Task: estimate the r²SCAN result for the (10-10) surface of WMoN2 (P-3m1) (4.9 Å film) (remark: doubtful).
Answer: density of states within about 0.2 eV of the Fermi energy 0.358 states/eV per atom

Q: What does GGA-PBEsol give for the (11-20) surface of Au6Cu (R-3m) (5.8 Å film)?
A: The electron work function is 4.9 eV.